First-principles data

[MS0] Ba2Ga2AlSi (P-4m2) (remark: doubtful: it includes the strain energy of another functional's geometry): excess enthalpy over a mechanical mixture of P4/nmm BaGaAl and P4/nmm BaGaSi = 13.72 meV per atom